compound	symmetry	case	method	upper cut-off frequency enclosing 50% of the integrated spectral thermal conductivity κ(ω) for 100 nm grains [1/cm]	upper cut-off frequency enclosing 90% of the integrated spectral thermal conductivity κ(ω) for 100 nm grains [1/cm]
Ni(VO)2(PO4)2	P21/c	at 300 K	r2SCAN+U	84	313
EuClF	P4/nmm	at 600 K	r²SCAN	64	242
Ba2LaInS5	Cmc21	at 300 K	r2SCAN+rVV10	59	123
Bi2MgMnO6	R3	at 300 K	r2SCAN+U	56	232
Gd(SO4)(OH)	P21/c	at 300 K	r²SCAN	60	181
RbCdPO4	P21/m	at 300 K	r²SCAN	42	175
Nb4N5	I4/m	at 600 K	r²SCAN	122	245
BaZnTiSe4	P4/nbm	at 600 K	r2SCAN+rVV10	40	103